DFT results

Within rev-vdW-DF2, Ca3SnI8 in P3m1 (-1% isotropic strain within the (0001) plane) is found to have a conduction-band effective mass of 0.41 m₀.
Within LDA, double perovskite Cs2AgGaBr6 is found to have a V/N of 29.0 Å3/atom.